First-principles data

DFT (r2SCAN) predicts that Sn2Pb2SSe3 in No. 156 (pressurized to 1.5 GPa) (remark: doubtful) has a conduction-band effective mass of 0.24 m0.
r2SCAN-L predicts that VSnO4 in No. 26 has a conduction-band effective mass of 2.00 m0.